| formula | symmetry | method | computed band gap [eV] |
|---|---|---|---|
| Ag1 As2 In3 S2 | P-4m2 | DFT (LDA) | 0.00 |